DFT results

We ran r²SCAN+rVV10 with HSE06 band edges on the In2Se3-oct/ZrSe$_3$ vdW heterojunction (remark: unreliable, as it has next to no gap; this method failed a lab check: barrier for holes) and found that its barrier height for holes going from ZrSe$_3$ to In$_2$Se$_3$-oct is 0.842 eV.